Relaxed structures from a DFT study of interstitial H near the interface of HfO2 on Si(001)

They can include metastable forms and reference structures, such as a clean host or a free molecule. Learned potentials proposed many of the starting structures, and made any amorphous part.

A periodic cell (H5Hf39O90Si104, charge -1), relaxed in HSE06:
238
Lattice="10.8885 0 0 0 10.8885 0 -0.3885 -0.5417 31.6355" pbc="T T T"
O 1.431 9.514 0.135
O 6.658 9.834 0.323
O 1.207 4.258 0.414
Si 0.21 10.575 0.402
Si 7.712 8.579 0.479
Si 5.675 0.196 0.711
Si 2.416 3.181 0.654
Si -0.007 5.317 0.669
Si 2.521 8.437 0.725
Si 5.945 5.023 0.76
Si 7.618 3.301 0.897
Si 1.245 1.423 1.739
Si 9.441 9.588 1.789
Si 1.229 6.911 1.941
Si 6.745 6.916 1.905
Si 4.041 9.761 1.904
Si 4.067 4.198 1.972
Si 9.386 4.221 2.079
Si 6.771 1.569 2.189
Si 2.6 0.156 3.235
Si 10.793 2.741 3.23
Si 5.339 8.284 3.232
Si 8.189 0.088 3.282
Si 2.661 5.578 3.269
Si 10.738 8.262 3.262
Si 5.29 2.838 3.439
Si 8.087 5.649 3.381
Si 1.282 4.15 4.569
Si 3.979 6.947 4.636
Si 1.238 9.646 4.586
Si 6.741 9.62 4.583
Si 3.924 1.446 4.699
Si 9.477 1.439 4.673
Si 6.694 4.239 4.687
Si 9.451 6.948 4.72
Si 5.347 0.063 5.959
Si 10.799 0.076 6.018
Si 2.586 2.826 6.016
Si 8.061 2.81 5.977
Si -0.072 5.507 5.965
Si 5.314 5.576 6.021
Si 2.585 8.276 5.965
Si 8.05 8.29 6.014
Si 6.689 1.435 7.332
Si 9.433 4.161 7.319
Si 1.257 6.878 7.343
Si 3.973 9.603 7.319
Si 1.245 1.448 7.362
Si 3.959 4.18 7.365
Si 6.693 6.92 7.356
Si 9.411 9.622 7.375
Si 2.613 0.07 8.669
Si 8.03 0.076 8.721
Si 5.318 2.785 8.694
Si 10.76 2.797 8.697
Si 2.595 5.519 8.731
Si 8.06 5.522 8.656
Si 5.302 8.241 8.698
Si 10.755 8.22 8.7
Si 3.936 1.414 10.048
Si 6.702 4.168 10.008
Si 1.256 9.588 10.017
Si 9.404 1.443 10.051
Si 1.222 4.135 10.077
Si 9.395 6.845 10.059
Si 3.977 6.866 10.074
Si 6.644 9.589 10.066
Si 5.261 0.049 11.417
Si -0.102 0.065 11.362
Si 2.574 2.75 11.426
Si 8.048 2.826 11.373
Si 5.334 5.467 11.404
Si 10.745 5.484 11.436
Si 2.589 8.225 11.391
Si 7.971 8.161 11.39
Si 9.379 9.563 12.605
Si 6.615 1.504 12.655
Si 1.27 6.833 12.745
Si 1.218 1.39 12.813
Si 3.969 4.096 12.752
Si 9.383 4.129 12.816
Si 6.648 6.79 12.83
Si 3.907 9.556 12.801
Si 7.998 0.096 13.827
Si 10.702 8.198 13.962
Si 2.656 5.459 14.111
Si 5.222 8.134 14.145
Si 2.563 0.024 14.199
Si -0.122 2.779 14.176
Si 5.3 2.755 14.16
Si 8.002 5.415 14.23
Si 6.682 9.633 15.156
Si 9.241 1.378 15.31
Si 9.483 6.809 15.41
Si 1.137 9.461 15.418
Si 1.316 4.122 15.52
Si 3.991 1.342 15.562
Si 3.928 6.771 15.636
Si 6.606 4.074 15.654
Si 8.107 8.368 16.421
Si 10.344 -0.243 16.525
Si 1.979 7.651 16.644
Si 0.337 5.89 16.717
Si 5.55 -0.002 16.768
Si 7.677 2.317 16.813
Si 2.913 2.974 16.879
Si 5.112 5.251 17.119
O 9.192 9.517 17.158
O 6.648 1.112 17.319
O 6.987 7.695 17.341
O 3.975 4.088 17.507
O 10.615 0.439 17.996
H 8.398 2.829 18
H 2.161 8.092 18.042
O 4.989 9.896 17.979
O 2.387 2.235 18.236
O -0.048 5.416 18.214
O 5.653 5.854 18.55
Hf 5.955 7.939 19.059
Hf 9.281 10.176 19.236
O 7.714 8.971 19.423
Hf 1.04 1.371 19.462
O 1.671 10.254 19.48
O 3.83 7.797 19.574
O 5.961 3.272 19.685
Hf 3.632 9.922 19.699
O 10.602 2.81 19.794
O 8.511 6.127 19.803
O 8.112 0.803 19.863
Hf 10.054 4.808 19.93
O 4.525 0.92 20.072
O 10.156 8.668 20.177
Hf 4.107 3.076 20.296
O 2.537 4.404 20.464
Hf 6.795 4.926 20.492
O 5.417 9.444 20.59
O 10.505 0.319 20.736
O 8.479 3.727 20.652
Hf 6.375 0.394 20.856
O 6.503 7.152 20.891
O 2.207 1.898 21.038
Hf 3.208 6.417 21.059
Hf 8.474 7.784 21.14
O 4.809 4.981 21.168
Hf 9.159 1.942 21.336
Hf 0.827 9.487 21.448
O 0.358 5.202 21.452
O 1.464 7.547 21.565
O 2.876 10.065 21.617
O 7.577 9.782 21.858
O 7.198 1.806 22.085
Hf 1.573 3.673 22.22
O 4.372 2.645 22.293
O 4.207 7.446 22.326
O 9.091 6.196 22.358
O -0.269 2.721 22.517
O 6.882 4.777 22.548
Hf 5.65 8.667 22.616
O 5.36 0 22.708
O 10.025 8.558 22.656
Hf 3.378 0.789 22.78
O 2.98 5.187 22.916
Hf 0.115 6.633 22.989
O 9.164 0.687 23.25
Hf 5.011 4.385 23.349
O 7.466 7.912 23.308
O 0.782 10.343 23.311
O 1.999 2.069 23.557
Hf 8.635 9.671 23.672
Hf 0.164 1.326 24.029
Hf 6.736 1.472 24.037
O 0.77 4.893 23.986
Hf 7.785 5.936 24.002
O 1.534 7.525 24.348
O 3.098 10.365 24.321
O 5.669 5.977 24.453
O 5.072 8.528 24.607
O 6.234 3.257 24.656
O 9.865 6.584 24.805
O 6.819 -0.383 24.857
O 4.737 1.316 24.878
Hf 2.577 5.732 24.933
O 3.698 4.027 25.089
O 8.518 4.405 25.143
Hf 1.506 9.4 25.215
O 0.199 2.742 25.449
O 8.179 1.605 25.578
O 8.992 9.453 25.595
Hf 4.691 10.274 25.595
O 0.648 0.286 25.742
Hf 10.444 4.654 25.732
O 7.553 6.885 25.908
Hf 5.587 7.215 26.12
O 3.599 6.648 26.435
Hf 4.387 2.655 26.503
O 1.332 5.458 26.47
O 3.036 9.256 26.535
Hf 9.349 7.605 26.573
Hf 7.566 3.32 26.652
Hf 7.767 -0.077 26.831
O 5.697 4.243 26.911
O 0.261 8.576 26.902
O 6.135 9.14 26.908
O 6.403 1.668 27.247
O 4.204 0.461 27.322
Hf 0.351 1.75 27.274
O 2.385 2.604 27.294
O 9.648 3.286 27.263
O 9.84 5.851 27.484
O 9.591 0.433 27.715
Hf 2.21 6.468 28.064
O 5.902 6.824 28.229
O 8.67 8.731 28.158
O 1.198 0.069 28.371
Hf 2.95 9.896 28.457
O 7.679 4.211 28.615
Hf 10.472 9.787 28.615
O 7.026 -0.211 28.813
O 4.573 2.829 28.762
O 3.56 5.205 28.784
Hf 5.711 4.86 28.863
Hf 9.976 4.452 28.991
O 1.98 8.224 28.975
Hf 6.58 8.656 29.002
Hf 5.262 0.858 29.096
O 0.396 2.807 29.059
Hf 2.415 3.47 29.14
O 1.068 5.184 29.113
O 4.757 9.466 29.276
H 3.375 0.547 29.53
O 10.155 10.237 30.526
O 7.492 7.669 30.552
O 2.682 2.499 30.831
O 5.45 4.822 30.821
O 9.749 5.043 30.893
O 5.162 0.645 31.089
H 7.601 2.348 31.145
H 2.813 7.179 31.252

A periodic cell (H9Hf78O180Si208, charge +1), relaxed in HSE06:
475
Lattice="10.8885 10.8885 0 -10.8885 10.8885 0 -0.3885 -0.5417 31.6355" pbc="T T T"
O 1.353 9.361 0.165
O 1.36 20.241 0.16
O 1.205 4.143 0.3
O 1.189 15.002 0.31
Si -3.217 8.398 0.409
Si 7.657 8.388 0.387
Si 0.196 10.498 0.412
Si 5.388 10.713 0.447
Si 0.183 21.361 0.399
Si -5.437 10.761 0.5
Si 2.414 3.065 0.556
Si 2.429 13.96 0.61
Si -0.006 5.185 0.665
Si 2.407 8.228 0.704
Si -5.027 15.842 0.738
Si 5.862 15.857 0.747
Si 0.016 16.091 0.689
Si 2.428 19.124 0.7
Si -3.409 14.066 0.785
Si 7.463 14.065 0.769
Si 1.248 1.306 1.683
Si -1.523 9.487 1.707
Si 9.35 9.475 1.696
Si 1.258 12.2 1.723
Si -1.564 4.026 1.942
Si 3.996 4.09 1.931
Si -4.168 6.802 1.905
Si 6.713 6.794 1.892
Si -6.921 9.521 1.88
Si 3.948 9.503 1.89
Si -4.291 12.239 1.93
Si 6.556 12.22 1.867
Si 1.158 6.746 1.974
Si -1.557 14.932 1.952
Si 4.006 15.003 1.956
Si 1.183 17.648 1.988
Si 8.038 10.863 3.123
Si -0.141 2.598 3.155
Si -5.584 8.131 3.238
Si 5.302 8.119 3.234
Si -0.234 8.153 3.214
Si -8.317 10.905 3.182
Si -2.822 10.865 3.156
Si 2.577 10.897 3.204
Si -0.14 13.501 3.174
Si -0.24 19.043 3.211
Si 2.611 5.437 3.273
Si -2.82 5.472 3.306
Si 5.239 13.541 3.304
Si -5.65 13.556 3.316
Si 2.615 16.337 3.299
Si -2.824 16.37 3.309
Si 1.213 4.013 4.53
Si -4.197 9.513 4.54
Si 1.178 9.518 4.535
Si 6.685 9.511 4.53
Si 9.376 12.188 4.549
Si 1.216 14.909 4.547
Si 1.177 20.414 4.522
Si -6.948 6.814 4.639
Si 3.931 6.801 4.628
Si -7 12.205 4.64
Si -1.497 12.195 4.574
Si 3.893 12.205 4.648
Si -4.242 14.962 4.591
Si 6.648 14.952 4.582
Si -1.488 6.806 4.662
Si -1.488 17.698 4.665
Si -0.111 5.394 5.929
Si 2.538 8.162 5.928
Si -5.579 10.844 5.924
Si -0.16 10.848 5.946
Si 5.312 10.84 5.926
Si 10.718 10.848 5.931
Si -2.867 13.579 5.919
Si 8.022 13.573 5.911
Si -0.114 16.288 5.937
Si 2.534 19.06 5.927
Si 2.538 2.696 5.962
Si 5.285 5.419 5.965
Si -2.884 8.165 5.958
Si 8.002 8.17 5.955
Si 2.542 13.585 5.97
Si 5.291 16.303 5.962
Si 1.176 1.33 7.292
Si -1.504 4.049 7.265
Si 3.915 4.054 7.316
Si -4.238 6.792 7.297
Si 1.219 6.768 7.307
Si 6.647 6.797 7.296
Si -6.962 9.501 7.276
Si -1.521 9.503 7.322
Si 3.927 9.496 7.276
Si 9.366 9.505 7.318
Si -4.234 12.218 7.29
Si 1.184 12.219 7.303
Si 6.657 12.216 7.288
Si -1.504 14.94 7.273
Si 3.919 14.945 7.319
Si 1.219 17.663 7.308
Si -0.167 2.698 8.649
Si -2.859 5.422 8.614
Si -5.623 8.131 8.645
Si 5.267 8.133 8.649
Si -8.326 10.863 8.619
Si 2.568 10.86 8.624
Si -2.862 16.314 8.616
Si 2.569 5.417 8.689
Si -0.163 8.123 8.662
Si -2.888 10.861 8.677
Si 8.002 10.862 8.677
Si -5.601 13.572 8.658
Si -0.166 13.588 8.653
Si 5.29 13.57 8.658
Si 2.569 16.308 8.689
Si -0.166 19.015 8.662
Si -1.519 1.351 10.012
Si 1.188 4.042 10.029
Si -4.219 4.079 9.97
Si -6.945 6.776 10.037
Si -1.523 6.752 10.017
Si 3.943 6.775 10.037
Si -9.667 9.5 9.983
Si -4.279 9.489 10.015
Si 1.223 9.498 9.984
Si 6.611 9.492 10.017
Si -6.993 12.208 10.002
Si -1.519 12.239 10.013
Si 3.9 12.208 10.004
Si 1.19 14.932 10.031
Si -4.222 14.969 9.97
Si -1.524 17.643 10.018
Si -0.126 -0.012 11.331
Si -2.866 2.748 11.342
Si -2.936 8.084 11.349
Si -0.125 10.875 11.331
Si -2.867 13.637 11.342
Si 2.548 2.671 11.385
Si -5.576 5.391 11.371
Si -0.16 5.405 11.4
Si 5.311 5.392 11.373
Si -8.321 8.149 11.361
Si 2.568 8.148 11.363
Si 7.953 8.086 11.351
Si -5.657 10.849 11.373
Si 5.234 10.85 11.377
Si 2.55 13.559 11.386
Si -0.16 16.296 11.4
Si -1.53 9.487 12.573
Si 9.358 9.49 12.574
Si -4.305 12.312 12.614
Si 6.585 12.314 12.617
Si 3.94 4.024 12.709
Si 1.246 6.764 12.715
Si 3.943 14.913 12.71
Si 1.248 17.654 12.716
Si 1.197 1.32 12.781
Si -1.52 4.057 12.784
Si -4.257 6.726 12.792
Si 6.631 6.727 12.793
Si -7.003 9.484 12.78
Si 3.886 9.484 12.781
Si 1.199 12.207 12.781
Si -1.519 14.945 12.784
Si -2.901 10.924 13.792
Si 7.988 10.926 13.795
Si -0.197 8.142 13.942
Si -0.195 19.034 13.941
Si 2.646 5.401 14.081
Si -5.666 8.077 14.126
Si 5.223 8.079 14.127
Si -5.619 13.578 14.118
Si 5.272 13.579 14.122
Si 2.65 16.29 14.081
Si -0.125 2.72 14.156
Si -2.89 5.367 14.193
Si -8.346 10.856 14.181
Si 2.543 10.855 14.183
Si -0.124 13.608 14.155
Si -2.89 16.256 14.191
Si -4.215 9.591 15.135
Si 6.675 9.592 15.138
Si -1.648 1.316 15.282
Si -1.648 12.202 15.278
Si -1.423 6.767 15.391
Si -9.771 9.418 15.411
Si 1.117 9.414 15.411
Si -1.421 17.658 15.388
Si 1.304 4.09 15.502
Si -6.929 12.191 15.546
Si 3.962 12.191 15.548
Si 1.308 14.976 15.501
Si -4.295 4.022 15.587
Si -6.962 6.713 15.614
Si 3.922 6.713 15.611
Si -4.296 14.909 15.581
Si -2.783 8.342 16.416
Si 8.111 8.347 16.417
Si -0.569 10.592 16.54
Si 10.32 10.595 16.545
Si 1.983 7.609 16.63
Si 1.987 18.501 16.626
Si 0.327 5.863 16.699
Si -5.342 10.872 16.732
Si 5.55 10.874 16.736
Si 0.334 16.755 16.689
Si -3.212 13.174 16.752
Si 7.679 13.176 16.758
Si 2.907 2.964 16.875
Si 2.911 13.851 16.878
Si 5.138 5.197 17.083
Si 5.142 16.086 17.093
O -1.719 9.484 17.187
O 9.171 9.488 17.191
O -3.909 7.658 17.325
O 6.986 7.659 17.324
O -4.257 11.995 17.296
O 6.636 11.995 17.302
O 4.027 4.015 17.554
O 4.031 14.902 17.559
H -2.513 13.713 17.942
O -0.307 0.42 18.009
H -2.513 2.826 17.95
H 2.186 8.038 18.031
O -5.891 9.904 17.956
O 4.998 9.905 17.96
O -0.303 11.3 18.005
H 2.183 18.928 18.029
O -0.042 5.418 18.207
O -0.031 16.314 18.199
O 2.344 2.328 18.273
O 2.35 13.208 18.274
O -5.16 5.753 18.521
O 5.727 5.756 18.507
Hf -4.918 7.998 19.023
Hf 5.963 8.007 19.011
Hf -1.67 10.221 19.287
Hf 9.212 10.239 19.293
Hf 0.981 1.401 19.441
O -3.177 8.971 19.412
O 7.7 8.992 19.408
Hf 0.985 12.282 19.437
O -9.225 10.304 19.533
O 1.664 10.298 19.534
O -6.988 7.898 19.567
O 3.897 7.9 19.573
Hf -7.221 10.004 19.695
Hf 3.669 10.005 19.702
O -0.329 2.839 19.78
O -0.324 13.728 19.761
O -2.323 6.147 19.86
O -2.822 11.768 19.869
O 8.072 11.788 19.895
O -6.582 11.956 19.94
Hf -0.781 15.751 19.936
O -2.312 17.047 19.852
Hf -0.787 4.857 19.952
O 4.316 11.957 19.951
O -4.939 13.903 20.027
O 5.954 13.903 20.058
Hf -6.968 14.068 20.185
Hf 3.924 14.062 20.2
O -0.789 8.745 20.3
O -0.798 19.649 20.301
Hf -4.077 15.853 20.422
O 2.468 4.576 20.479
Hf -4.073 4.957 20.453
O 2.469 15.457 20.482
O -5.412 9.736 20.614
O 5.469 9.737 20.628
O -2.4 14.668 20.599
O -2.398 3.778 20.652
O -4.383 7.125 20.741
O 6.504 7.126 20.714
O -0.409 0.386 20.767
O -0.416 11.269 20.76
Hf -4.663 11.798 20.759
Hf 6.234 11.788 20.786
O 2.074 1.989 21.048
O 4.801 5.064 21.038
Hf 3.327 6.622 21.129
O 2.069 12.869 21.051
O 4.798 15.955 21.051
Hf 3.321 17.513 21.118
Hf -2.519 7.846 21.168
Hf -2.526 18.737 21.152
Hf -1.699 12.908 21.325
Hf -1.691 2.015 21.377
O 0.324 5.284 21.536
Hf -10.047 9.59 21.461
Hf 0.839 9.575 21.459
O 0.324 16.163 21.531
O 1.504 7.647 21.582
O -7.956 10.085 21.623
O 2.925 10.079 21.627
O 1.498 18.54 21.559
O -3.286 9.877 21.898
O 7.59 9.917 21.89
O -3.577 12.831 22.156
O 7.299 12.831 22.206
O -6.859 13.782 22.221
O 4.006 13.791 22.242
Hf 1.649 3.818 22.267
O -6.49 7.677 22.316
O 4.411 7.669 22.322
Hf 1.645 14.702 22.271
O -1.774 6.352 22.434
O -1.762 17.255 22.417
O -0.23 2.833 22.549
O -4.015 4.934 22.511
O -0.249 13.703 22.53
O -3.995 15.852 22.472
O -5.644 11.374 22.633
O 5.217 11.38 22.65
Hf -5.208 9.114 22.738
Hf 5.68 9.117 22.748
Hf -7.69 11.778 22.715
Hf 3.174 11.764 22.728
O -0.727 8.733 22.845
O -0.719 19.636 22.845
O 3.029 5.434 22.93
O 3.02 16.345 22.922
Hf 0.14 6.766 22.997
Hf 0.143 17.662 22.979
O 7.399 7.969 23.224
Hf -5.872 15.418 23.204
Hf 4.983 15.437 23.214
O -3.498 7.961 23.26
O -9.82 10.643 23.263
O 1.046 10.629 23.258
O -1.712 11.65 23.413
O 9.239 11.662 23.385
O 2.032 2.268 23.661
Hf -2.293 9.737 23.718
Hf 8.602 9.778 23.689
O 2.005 13.142 23.665
Hf -3.078 6.013 24.027
Hf 0.17 12.36 24.039
O 0.857 15.94 24.049
Hf -3.063 16.906 24.009
Hf 0.208 1.496 24.075
O 0.852 5.052 24.06
Hf -4.088 12.381 24.072
Hf 6.729 12.39 24.101
O 1.628 7.722 24.348
O -4.885 14.132 24.347
O 1.623 18.636 24.323
O -4.244 10.361 24.435
O 6.651 10.371 24.422
O 5.889 14.136 24.446
O -5.187 5.994 24.529
O 5.732 5.987 24.514
O 3.286 10.631 24.482
O -7.573 10.66 24.472
O -0.972 6.659 24.848
O -5.933 8.577 24.756
O 4.961 8.587 24.751
O -0.961 17.538 24.833
Hf 2.61 5.976 24.941
Hf 2.606 16.92 24.925
O 3.683 4.242 25.098
O 3.612 15.15 25.082
O -2.361 4.423 25.226
Hf -9.236 9.61 25.213
Hf 1.654 9.566 25.244
O -2.342 15.321 25.252
O 0.23 2.868 25.538
O 0.175 13.732 25.5
O -5.739 12.243 25.601
O 5.094 12.216 25.608
O -2.054 9.608 25.712
O 8.832 9.645 25.686
Hf -0.385 4.812 25.77
O -10.145 11.317 25.783
O 0.721 11.298 25.771
O -2.899 12.41 25.782
O 7.952 12.418 25.763
Hf -0.369 15.702 25.757
O -3.243 17.956 25.819
O -3.256 7.032 25.867
Hf -6.077 10.284 25.86
Hf 4.771 10.265 25.887
Hf -5.229 7.261 26.119
Hf 5.672 7.256 26.091
Hf -6.511 13.874 26.421
Hf 4.386 13.913 26.358
O 1.409 5.652 26.545
O -7.251 6.807 26.522
O 3.655 6.821 26.485
O 1.376 16.588 26.504
Hf -1.483 18.706 26.523
Hf -1.488 7.774 26.574
O 0.334 8.731 26.718
O -7.823 9.477 26.73
O 0.326 19.651 26.68
O 3.049 9.482 26.774
Hf -3.091 3.298 26.863
O -4.965 4.187 26.921
Hf -3.055 14.162 26.867
O -4.91 15.024 26.906
O 6.215 9.192 27.046
O -4.678 9.19 27.056
Hf 0.477 1.831 27.349
O 2.503 2.686 27.347
Hf -2.87 10.758 27.326
Hf 8.002 10.768 27.3
Hf 0.495 12.668 27.276
O -1.116 3.392 27.363
O 2.443 13.62 27.357
O -1.015 14.312 27.413
O -0.987 5.999 27.517
O -1.018 16.952 27.537
O -1.07 0.497 27.854
O -6.393 11.202 27.939
O 4.495 11.199 27.95
O -1.048 11.386 27.857
O 7.099 12.6 28.035
Hf 2.333 6.651 28.108
O 6.111 6.718 28.111
O -3.731 12.605 28.071
Hf 2.282 17.478 28.104
O -4.816 6.747 28.153
O -1.966 8.911 28.225
O 8.889 8.912 28.191
O -9.461 11.087 28.54
O 1.449 11.104 28.523
O -3.066 4.341 28.742
O 3.684 5.275 28.682
Hf -0.058 9.717 28.691
Hf -7.792 9.893 28.694
O 3.664 16.17 28.743
Hf -0.088 20.609 28.676
Hf 3.134 9.91 28.791
O -6.161 13.83 28.752
O 4.694 13.831 28.775
O -3.036 15.246 28.75
Hf -5.026 4.896 28.904
Hf -5.073 15.766 28.879
O 1.627 19.287 28.925
Hf -0.788 4.629 29.03
O 1.645 8.449 28.976
Hf -0.956 15.612 29.021
O 0.529 2.972 29.086
O 1.171 16.052 29.062
Hf 2.497 3.605 29.167
O 1.214 5.355 29.183
Hf -4.528 8.496 29.214
Hf 6.377 8.474 29.173
O -3.936 10.444 29.169
O 6.936 10.442 29.173
Hf 2.588 14.47 29.179
O 4.396 8.449 29.25
O -6.489 8.549 29.346
Hf -5.25 12.041 29.283
Hf 5.641 12.037 29.282
O 0.452 13.649 29.266
H 0.377 13.031 29.998
O -3.399 7.373 30.514
O 7.505 7.372 30.492
O 10.229 10.217 30.515
O -0.607 10.306 30.527
O 4.468 10.87 30.67
O -8.122 13.319 30.749
O -5.508 4.821 30.816
O -6.292 11.001 30.764
O 2.738 13.283 30.779
O -5.475 15.705 30.803
O -1.094 5.104 30.923
H -3.587 13.17 30.946
H 7.264 13.189 30.92
O -1.044 16.048 30.944
H 2.669 7.013 31.182
H 2.668 17.888 31.176
O 6.11 9.024 31.591
O -4.737 9.057 31.632
